single Al atom on unsupported graphene with a 5-7-7-5 Stone-Wales defect, relaxed adsorption geometry | r²SCAN+rVV10 (remark: the spin state depends on the k-mesh) | Hirshfeld moment of Al 0.03 μB | net spin moment 0 μB
one Al atom on free-standing pristine monolayer 1T-HfS2, where it lands | r²SCAN+rVV10 (remark: the spin state depends on the k-mesh) | Hirshfeld moment of Al 0.00 μB | net spin moment 1 μB